{"compound": "rhombohedral F6InNi", "space_group": "R-3", "system": "(10-10) slab, slab thickness = 5.8 Å", "method": "HSE06", "remark": "doubtful: this k-mesh is coarse for a metal", "ionization potential [eV]": 10.7}
{"compound": "tetragonal CaIrSn", "space_group": "P4/nmm", "system": "(100) slab, slab thickness = 8.8 Å", "method": "WC", "density of states within about 0.2 eV of the Fermi level [states/eV per atom]": 0.467}
{"compound": "monoclinic ClIPSbSr4", "space_group": "P2/m", "method": "SCAN", "remark": "doubtful: it includes the strain energy of another functional's geometry", "energy of formation [eV per atom]": -1.7}
{"compound": "RuIr8", "space_group": "I4/mmm", "system": "(110) surface, 22.9 Å film", "method": "HSE06", "work function [eV]": 5.7}
{"compound": "monoclinic Au2CuGeMg4", "space_group": "C2/m", "method": "r2SCAN", "mean distance from Au to its 8 nearest neighbours [Å]": 2.809, "mean distance from Cu to its 8 nearest neighbours [Å]": 2.809}
{"compound": "trigonal BaCaCu2Si2", "space_group": "P-3m1", "system": "neutral interstitial Ca, 24-atom supercell", "method": "PBEsol", "largest shift of a host atom [Å]": 1.832}
{"compound": "tetragonal CrRh2", "space_group": "I41/amd", "system": "(001) slab, slab thickness = 11.3 Å", "method": "PBEsol+DMFT", "largest lasting moment of a d shell in the paramagnet [μB]": 3.685, "largest instantaneous moment of a d shell [μB]": 3.908}
{"compound": "tetragonal CaNO2Ta", "space_group": "I4/mcm", "system": "(100) slab, slab thickness = 5.4 Å", "method": "r²SCAN+D3(BJ)", "surface energy [J/m²]": 1.5}
{"compound": "tetragonal Ge2TaV2Zr", "space_group": "P4mm", "system": "neutral interstitial Zr, 24-atom supercell", "method": "r²SCAN+SOC", "density of states within about 0.4 eV of the Fermi level [states/eV per atom]": 0.544}
{"compound": "monoclinic SSb4SeTe4", "space_group": "Pm", "method": "vdW-DF3-opt2", "energy of formation [eV per atom]": -0.2}
{"compound": "tetragonal IK5O2Pd", "space_group": "P4/mmm", "method": "PBE0", "calculated widest gap near the Fermi level [eV]": 2.327, "calculated gap between filled and empty levels [eV]": 2.327}
{"compound": "Sr2Au5Al5", "space_group": "Pmmm", "system": "Hg substituting for Al (next to 3 Al and 5 Au), 1 in 10", "method": "r²SCAN-L", "remark": "doubtful: it includes the strain energy of another functional's geometry", "substitution energy [eV]": 0.7}
{"compound": "rhombohedral AsGa5NP3", "space_group": "R3m", "system": "(11-20) slab, slab thickness = 5.6 Å", "method": "HISS", "electron affinity [eV]": 4.5}
{"compound": "monoclinic O4WZn", "space_group": "P21/c", "system": "(001) slab, slab thickness = 7.7 Å", "method": "r2SCAN", "mean distance to the nearest neighbour [Å]": 1.854, "distance between the film's outermost nuclei [Å]": 6.924, "shortest distance between two atoms [Å]": 1.760}
{"compound": "orthorhombic Fe4Mn", "space_group": "Fmmm", "system": "(001) slab, slab thickness = 9.9 Å", "method": "r2SCAN", "net moment [μB per atom]": 2.2}
{"compound": "rhombohedral Hf2RhV3", "space_group": "R-3m", "system": "neutral vanadium monovacancy, 24-atom cell, chemical potentials of the pure elements", "method": "r2SCAN", "defect formation energy [eV]": 3.0}
{"compound": "AcZn2VN4", "space_group": "I-42m", "system": "(100) surface, 8.0 Å film", "method": "r²SCAN+SOC", "remark": "doubtful: it includes the strain energy of another functional's geometry", "surface energy [J/m²]": 1.5}
{"compound": "orthorhombic Br3Pu", "space_group": "Cmcm", "system": "two-dimensional crystal, 1 ML", "method": "rVV10", "remark": "doubtful", "work function [eV]": 5.7}
{"compound": "TiMo5IrAg", "space_group": "Pmm2", "system": "Pt substituting for Ag, 1 in 4", "method": "r2SCAN", "lattice constant a [Å]": 4.997, "lattice constant b [Å]": 5.009, "lattice constant c [Å]": 4.975, "mean distance from the doped site to its 12 nearest neighbours [Å]": 2.792, "change in volume per atom [%]": -0.318}
{"compound": "tetragonal AlNaSe2", "space_group": "I-42d", "system": "(110) slab, slab thickness = 9.4 Å", "method": "revTPSS", "electron affinity [eV]": 2.7}
{"compound": "Ag2ZrCl6", "space_group": "R-3", "system": "(0001) surface, 5.8 Å film", "method": "HSE06", "electron affinity [eV]": 4.2}
{"compound": "ZrTaAlC", "space_group": "P63mc", "system": "(10-10) surface, 5.5 Å film", "method": "r2SCAN", "surface energy [J/m²]": 2.5}
{"compound": "monoclinic Al2As4Ba2Mg", "space_group": "C2/m", "system": "(010) slab, slab thickness = 8.1 Å", "method": "r2SCAN", "mean distance to the nearest neighbour [Å]": 2.596, "distance between the film's outermost nuclei [Å]": 6.314, "shortest distance between two atoms [Å]": 2.284}
{"compound": "Cu2TeCl6", "system": "neutral Cu-on-Te antisite in a sheet, 36-atom cell", "method": "r2SCAN", "work function [eV]": 6.3}